First-principles data

Crystal & Symmetry & Case & Theory & Remark & Result \\
\hline
Mn5Co & Amm2 & - & HSE06 & - & N(E) within ~0.2 eV of E$_F$ 0.730 states/eV per atom \\
AlZn$_2$Pt & P6$_3$/mmc & - & PBEsol & - & enthalpy of formation -0.5 eV/atom \\
Ni$_2$TaZn & P4/mmm & - & PBEsol & - & N(E) within ~0.2 eV of E$_F$ 0.594 states/eV per atom; average v$_F$ 4.275 10⁵ m/s; modulus of rigidity (Hill average) 73.69 GPa; VRH Young's modulus 196.3 GPa; C$_{11}$ 270.3 GPa; C$_{12}$ 153.1 GPa \\
CaAg2SnS4 & I222 & - & PET-OMAD-S (machine-learned potential) & doubtful: it relaxed to a cell whose proportions differ from the given one's by over 8% & K$_0$ 38 GPa \\
HgMg$_2$S$_2$Te & Imm2 & - & r2SCAN & - & hole conductivity effective mass (directional harmonic mean) 0.618 m_0 \\
MnMg$_2$Cl$_6$ & C2/m & ferromagnetic (001) planes stacked antiferromagnetically & rev-vdW-DF2 & - & computed E$_g$ 1.7 eV \\
CF$_5$NS$_2$ & P$\bar{1}$ & at a pressure of 4.5 GPa & optPBE-vdW & - & computed E$_g$ 3.2 eV \\
TiSi$_2$O$_6$ & C2 & +3.6% [010] uniaxial strain & MACE-MPA-0 (machine-learned potential) & - & cell volume per atom 16 Å^3/atom \\
C$_5$H$_5$NO$_3$S & P2$_1$/c & - & HSE03 & - & CBM effective mass 2.19 m_0 \\
NiLuLiGe & F$\bar{4}$3m & - & PBEsol+DMFT & - & computed E$_g$ 0.5 eV \\
InPO & C2/m & - & rev-vdW-DF2 & - & enthalpy of formation -0.7 eV/atom \\
Cu$_6$TiY & Pmm2 & - & HSE06 & - & computed E$_g$ 0.0 eV \\